crystal; symmetry; method; result
RaSrLaBiO6; P-1, no. 2; r2SCAN meta-GGA; "mean Bader charge (Ra) 1.61 e; mean Bader charge (Sr) 1.64 e; mean Bader charge (La) 2.11 e; mean Bader charge (Bi) 2.56 e; mean Bader charge (O) -1.32 e"
IrGa3; Imm2, no. 44; r2SCAN meta-GGA; "mean Bader charge (Ir) -1.10 e; mean Bader charge (Ga) 0.37 e"
Ce2CdN2Se2; P42/nmc, no. 137; r2SCAN meta-GGA; "mean Bader charge (Ce) 2.02 e; mean Bader charge (Cd) 0.77 e; mean Bader charge (N) -1.40 e; mean Bader charge (Se) -1.01 e"
KAgSO4; P31c, no. 159; r2SCAN meta-GGA; "mean Bader charge (K) 0.90 e; mean Bader charge (Ag) 0.72 e; mean Bader charge (S) 4.04 e; mean Bader charge (O) -1.42 e"
RhCu2Zn3; Cmmm, no. 65; r2SCAN meta-GGA; "mean Bader charge (Rh) -0.59 e; mean Bader charge (Cu) -0.11 e; mean Bader charge (Zn) 0.27 e"
TlCr5Se8; C2/m, no. 12; r2SCAN meta-GGA; "mean Bader charge (Tl) 0.67 e; mean Bader charge (Cr) 1.25 e; mean Bader charge (Se) -0.87 e"
Rb2Co2PdS4; C2/m; r2SCAN meta-GGA; "mean Bader charge (Rb) 0.82 e; mean Bader charge (Co) 0.61 e; mean Bader charge (Pd) 0.20 e; mean Bader charge (S) -0.77 e"
Fe(TeO3)F; P21/c; r2SCAN+U; "mean Bader charge (Fe) 2.02 e; mean Bader charge (Te) 2.46 e; mean Bader charge (O) -1.23 e; mean Bader charge (F) -0.78 e"
Mg2InGa2; P4/mbm; r2SCAN meta-GGA; "mean Bader charge (Mg) 1.53 e; mean Bader charge (In) -0.38 e; mean Bader charge (Ga) -1.35 e"
URhSi; Pnma, no. 62; r2SCAN meta-GGA; "mean Bader charge (U) 1.31 e; mean Bader charge (Rh) -1.05 e; mean Bader charge (Si) -0.25 e"
ScPd4Sb; C2/m, no. 12; r2SCAN meta-GGA; "mean Bader charge (Sc) 1.64 e; mean Bader charge (Pd) -0.48 e; mean Bader charge (Sb) 0.29 e"
C13H11CoNO6; P-1, no. 2; r2SCAN+rVV10; "mean Bader charge (N) -1.36 e; mean Bader charge (H) 0.29 e; mean Bader charge (Co) 1.40 e; mean Bader charge (C) 0.33 e; mean Bader charge (O) -1.26 e"
MgInSn6; P4/mmm, no. 123; r2SCAN meta-GGA; "mean Bader charge (Mg) 1.47 e; mean Bader charge (In) 0.16 e; mean Bader charge (Sn) -0.27 e"
Cu9(PO4)8; P-1, no. 2; r2SCAN meta-GGA; "mean Bader charge (Cu) 1.37 e; mean Bader charge (P) 3.86 e; mean Bader charge (O) -1.35 e"
La2AgAl; Pmm2; r2SCAN meta-GGA; "mean Bader charge (La) 1.09 e; mean Bader charge (Ag) -1.22 e; mean Bader charge (Al) -0.96 e"
LiTlPb2Br6; R3, no. 146; r2SCAN+rVV10; "mean Bader charge (Li) 0.92 e; mean Bader charge (Tl) 0.68 e; mean Bader charge (Pb) 1.21 e; mean Bader charge (Br) -0.67 e"
ScPt2Zn4; P42/mnm, no. 136; r2SCAN meta-GGA; "mean Bader charge (Sc) 1.70 e; mean Bader charge (Pt) -1.45 e; mean Bader charge (Zn) 0.30 e"
AgZnAl2; P4mm, no. 99; r2SCAN meta-GGA; "mean Bader charge (Ag) -0.47 e; mean Bader charge (Zn) -0.18 e; mean Bader charge (Al) 0.32 e"
Ca2MgNi2; Immm; r2SCAN meta-GGA; "mean Bader charge (Ca) 1.26 e; mean Bader charge (Mg) 1.07 e; mean Bader charge (Ni) -1.79 e"
Zr2GeSiTe2; P-4m2, no. 115; r2SCAN+rVV10; "mean Bader charge (Zr) 1.60 e; mean Bader charge (Ge) -0.73 e; mean Bader charge (Si) -0.58 e; mean Bader charge (Te) -0.94 e"
Sc2Mg2PtAuZn2; P-4m2; r2SCAN meta-GGA; "mean Bader charge (Sc) 1.56 e; mean Bader charge (Mg) 1.58 e; mean Bader charge (Pt) -2.46 e; mean Bader charge (Au) -2.15 e; mean Bader charge (Zn) -0.84 e"
Hf2VIr3; R-3m, no. 166; r2SCAN meta-GGA; "mean Bader charge (Hf) 1.71 e; mean Bader charge (V) 1.05 e; mean Bader charge (Ir) -1.49 e"
Cs2PtH4F10; P21/c, no. 14; r2SCAN meta-GGA; "mean Bader charge (Cs) 0.96 e; mean Bader charge (Pt) 2.02 e; mean Bader charge (H) 0.75 e; mean Bader charge (F) -0.69 e"
inverse Heusler Mn2NiGe; -; r2SCAN meta-GGA; "mean Bader charge (Mn) 0.46 e; mean Bader charge (Ni) -0.39 e; mean Bader charge (Ge) -0.53 e"
CsBaInF6; Imma, no. 74; r2SCAN meta-GGA; "mean Bader charge (Cs) 0.94 e; mean Bader charge (Ba) 1.73 e; mean Bader charge (In) 2.17 e; mean Bader charge (F) -0.81 e"
MnAu5; P4/mmm, no. 123; r2SCAN meta-GGA; "mean Bader charge (Mn) 1.01 e; mean Bader charge (Au) -0.20 e"
Ti2Cu4Zn3; P-3m1, no. 164; r2SCAN meta-GGA; "mean Bader charge (Ti) 1.36 e; mean Bader charge (Cu) -0.59 e; mean Bader charge (Zn) -0.12 e"
Ta2Ru5AlB2; P4/mbm, no. 127; r2SCAN meta-GGA; "mean Bader charge (Ta) 1.49 e; mean Bader charge (Ru) -0.89 e; mean Bader charge (Al) 2.00 e; mean Bader charge (B) -0.26 e"
MgMnPt2; P4/mmm, no. 123; r2SCAN meta-GGA; "mean Bader charge (Mg) 1.63 e; mean Bader charge (Mn) 0.91 e; mean Bader charge (Pt) -1.27 e"
GdRuSi; P4/nmm; r2SCAN meta-GGA; "mean Bader charge (Gd) 1.39 e; mean Bader charge (Ru) -1.05 e; mean Bader charge (Si) -0.34 e"
BaAs; Immm, no. 71; r2SCAN+rVV10; "mean Bader charge (Ba) 1.30 e; mean Bader charge (As) -1.30 e"
Zr5Fe2Au; I4/mcm, no. 140; r2SCAN meta-GGA; "mean Bader charge (Zr) 1.12 e; mean Bader charge (Fe) -1.72 e; mean Bader charge (Au) -2.16 e"